With r²SCAN, we obtain for orthorhombic NpO2Cl2 (Pnma, no. 62) a hole eff. mass (b direction) of 48 m_0.

Calculations on Ga2GeBr6Cl2 (P-3) with r2SCAN+rVV10 yield a hole effective mass in the ab plane of 3.1 m_0 and a hole effective mass along [001] of 2.4 m_0.

Calculations on triclinic SrB4O6F2 (P-1, no. 2) with r²SCAN yield a mh* (5° from b) of 9.2 m_0 and a hole mass 5° off the bc-plane normal of 22 m_0.

Calculations on triclinic AuTeCl7 (P-1, no. 2) with r2SCAN+rVV10 yield a hole mass along an axis tilted 21° from [110] of 1.3 m_0 and a mh* (23° from b) of 3.2 m_0.

With r2SCAN+U, we obtain for CaFePuO6 (P-31c) a hole effective mass in the ab plane of 7.2 m_0 and a hole effective mass along [001] of 15 m_0.

Calculations on monoclinic Rb4SiO4 (C2/c, no. 15) with r²SCAN yield a hole mass 6° off the bc-plane normal of 3.1 m_0 and a m* of holes at 6° from the c-axis of 28 m_0.

With r2SCAN+rVV10, we obtain for triclinic SnCl2F2 (P-1, no. 2) a hole mass along an axis tilted 5° from [110] of 0.84 m_0 and a hole mass along an axis tilted 2° from [1−10] of 28 m_0.

With r2SCAN+rVV10, we obtain for monoclinic cesium lanthanum erbium selenide (Cs3LaEr2Se6) (C2/m, no. 12) a hole effective mass along the a axis of 0.65 m_0, a hole eff. mass (b direction) of 0.66 m_0 and a mh* (⊥ ab plane) of 4.2 m_0.

Calculations on orthorhombic SnCdSCl2 (Cmcm, no. 63) with r2SCAN+rVV10 yield a hole effective mass along the a axis of 2.0 m_0, a hole eff. mass (b direction) of 2.0 m_0 and a hole effective mass along [001] of 3.4 m_0.

With r2SCAN+rVV10, we obtain for triclinic C11H16O5 (P-1, no. 2) a hole effective mass mh* at 2° from [100] of 4.9 m_0.

Calculations on Rb2LaYTe4 (P2/m) with r2SCAN+rVV10 yield a hole effective mass along the a axis of 0.46 m_0, a hole eff. mass (b direction) of 0.52 m_0 and a mh* (⊥ ab plane) of 2.6 m_0.

With r2SCAN+rVV10, we obtain for hexagonal Sr2NBr (P63/mmc, no. 194) a hole effective mass in the ab plane of 10 m_0.

With r²SCAN, we obtain for monoclinic Al2BaSi2O8 (C2/c, no. 15) a hole effective mass mh* at 10° from [100] of 16 m_0 and a mh* (10° from c*) of 48 m_0.

Calculations on orthorhombic strontium zirconium oxide (SrZrO3) (Imma, no. 74) with r²SCAN yield a hole effective mass along [001] of 1.9 m_0, a hole effective mass along the a axis of 2.0 m_0 and a hole eff. mass (b direction) of 5.7 m_0.

Calculations on monoclinic CrCeBO5 (C2/c, no. 15) with r2SCAN+U yield a hole effective mass along [001] of 1.4 m_0, a hole eff. mass (b direction) of 21 m_0 and a hole effective mass along a* of 35 m_0.

With r²SCAN, we obtain for monoclinic gadolinium titanium oxide (Gd2Ti2O7) (C2/m, no. 12) a hole mass 33° off the bc-plane normal of 1.3 m_0, a hole eff. mass (b direction) of 3.9 m_0 and a m* of holes at 33° from the c-axis of 5.1 m_0.

With r2SCAN+U, we obtain for MnTi4(PO4)6 (R-3) a hole effective mass in the ab plane of 8.0 m_0 and a hole effective mass along [001] of 2.5 m_0.

With r2SCAN+rVV10, we obtain for triclinic AuSb2H4F16 (P-1, no. 2) a hole effective mass mh* at 2° from [100] of 9.3 m_0.

With r2SCAN+U, we obtain for trigonal barium strontium manganese oxide (Ba4SrMn2O9) (P321, no. 150) a hole effective mass in the ab plane of 20 m_0 and a hole effective mass along [001] of 3.6 m_0.

Calculations on monoclinic Lu2O4 (C2/m, no. 12) with r²SCAN yield a hole effective mass along a* of 1.2 m_0, a hole eff. mass (b direction) of 2.6 m_0 and a hole effective mass along [001] of 5.7 m_0.

Calculations on trigonal potassium thallium cobalt chloride (KTl3Co2Cl8) (P-3m1, no. 164) with r2SCAN+U+rVV10 yield a hole effective mass in the ab plane of 9.0 m_0 and a hole effective mass along [001] of 11 m_0.

Calculations on FeScO2Cl2 (Pmm2) with r2SCAN+U+rVV10 yield a hole effective mass along the a axis of 3.0 m_0, a hole effective mass along [001] of 3.5 m_0 and a hole eff. mass (b direction) of 14 m_0.

Calculations on monoclinic AgAsS2 (C2/c, no. 15) with r²SCAN yield a hole effective mass mh* at 15° from [100] of 0.30 m_0, a hole eff. mass (b direction) of 0.50 m_0 and a mh* (15° from c*) of 1.9 m_0.

With r²SCAN, we obtain for BaB2TeO6 (R-3) a hole effective mass in the ab plane of 3.1 m_0 and a hole effective mass along [001] of 3.5 m_0.

Calculations on trigonal magnesium indium molybdenum fluoride (MgInMoF6) (P-31c, no. 163) with r2SCAN+U yield a hole effective mass in the ab plane of 2.8 m_0 and a hole effective mass along [001] of 1.9 m_0.

Calculations on monoclinic titanium cobalt iridium antimonide (Ti2CoIrSb2) (Pm, no. 6) with r²SCAN yield a hole eff. mass (b direction) of 0.93 m_0, a hole effective mass mh* at 2° from [100] of 1.2 m_0 and a mh* (2° from c*) of 8.7 m_0.

Calculations on monoclinic bismuth cadmium chloride (BiCdCl) (Cm, no. 8) with r2SCAN+rVV10 yield a hole effective mass mh* at 15° from [100] of 0.26 m_0, a hole eff. mass (b direction) of 1.6 m_0 and a mh* (15° from c*) of 2.8 m_0.

With r2SCAN+rVV10, we obtain for Ba3AsN (P63/mmc) a hole effective mass in the ab plane of 0.58 m_0 and a hole effective mass along [001] of 0.22 m_0.

Calculations on rhombohedral yttrium iron iodide (Y7FeI12) (R-3, no. 148) with r2SCAN+rVV10 yield a hole effective mass in the ab plane of 2.3 m_0 and a hole effective mass along [001] of 1.8 m_0.

Calculations on monoclinic SnVP2O8 (P21/m, no. 11) with r2SCAN+U yield a hole effective mass along the a axis of 14 m_0.

Calculations on FeZrF6 (P-1) with r2SCAN+U yield a mh* (34° from c*) of 11 m_0.

With r2SCAN+rVV10, we obtain for trigonal ordered MgTe0.5Se0.5 (P3m1, no. 156) a hole effective mass in the ab plane of 0.81 m_0 and a hole effective mass along [001] of 10 m_0.